Computed values

* one Br atom on free-standing graphene with a four-atom hole (one C and its three neighbours), at the transition state for passing through: r2SCAN+rVV10 (remark: bonds of the sheet break open) harmonic wavenumber ν̃ of the highest-frequency guest mode (rigid membrane) 347 cm-1, 2nd highest harmonic wavenumber of the guest with the sheet frozen 283 cm-1
* one S atom on free-standing monolayer 1H-WSe2 with two Se vacancies, one in each face and as close as they can be, where it lands: r2SCAN+rVV10 harmonic wavenumber ν̃ of the highest-frequency guest mode (rigid membrane) 379 cm-1, 2nd highest harmonic wavenumber of the guest with the sheet frozen 340 cm-1, 3rd highest harmonic vibrational frequency of the guest (sheet fixed) 329 cm-1
* one F atom interacting with a free-standing 1H-MoS2 monolayer containing one V_S on its top face, at the transition state for passing through: r2SCAN+rVV10 (remark: bonds of the sheet break open; within the noise) 3rd highest harmonic vibrational frequency of the guest (sheet fixed) 87 cm-1
* lone N2 molecule on free-standing graphene with a one-ring nanopore of six missing atoms, at the transition state for passing through: r2SCAN+rVV10 (remark: a lower path may be missing; the gas bonds to the opening on its way, and may stay there; the molecule can also react with the sheet) harmonic wavenumber ν̃ of the highest-frequency guest mode (rigid membrane) 2112 cm-1, 2nd highest harmonic wavenumber of the guest with the sheet frozen 414 cm-1, 3rd highest harmonic vibrational frequency of the guest (sheet fixed) 223 cm-1, frozen-sheet imaginary wave number ν̃‡ along the reaction coordinate 258 cm-1
* one F atom on free-standing monolayer h-BN with a single B vacancy whose 3 rim atoms are replaced by O, where it lands: r2SCAN+rVV10 harmonic wavenumber ν̃ of the highest-frequency guest mode (rigid membrane) 622 cm-1, 2nd highest harmonic wavenumber of the guest with the sheet frozen 250 cm-1, 3rd highest harmonic vibrational frequency of the guest (sheet fixed) 215 cm-1
* one Se atom on free-standing monolayer 1H-WS2 with two S vacancies, one in each face and as close as they can be, where it lands: r2SCAN+rVV10 harmonic wavenumber ν̃ of the highest-frequency guest mode (rigid membrane) 236 cm-1, 2nd highest harmonic wavenumber of the guest with the sheet frozen 205 cm-1, 3rd highest harmonic vibrational frequency of the guest (sheet fixed) 200 cm-1
* one Se atom on free-standing monolayer h-BN, four-atom hole around one B (that B and its three neighbours removed), at the transition state for passing through: r2SCAN+rVV10 (remark: bonds of the sheet break open; within the noise) harmonic wavenumber of the guest with the sheet held still, 3rd highest mode, negative if imaginary -47 cm-1
* one B atom on free-standing monolayer 1H-WS2 with two S vacancies, one in each face and as close as they can be, where it lands: r2SCAN+rVV10 harmonic wavenumber ν̃ of the highest-frequency guest mode (rigid membrane) 723 cm-1, 2nd highest harmonic wavenumber of the guest with the sheet frozen 540 cm-1, 3rd highest harmonic vibrational frequency of the guest (sheet fixed) 497 cm-1
* one O atom on free-standing monolayer h-BN with a four-atom hole (one N and its three neighbours) whose 6 rim atoms are replaced by O, at the transition state for passing through: r2SCAN+rVV10 (remark: the top is that of leaving the landing site, not of the opening itself; changing places with one of the sheet's atoms may be far easier; within the noise) 2nd highest harmonic wavenumber of the guest with the sheet frozen 69 cm-1, harmonic wavenumber of the guest with the sheet held still, 3rd highest mode, negative if imaginary -29 cm-1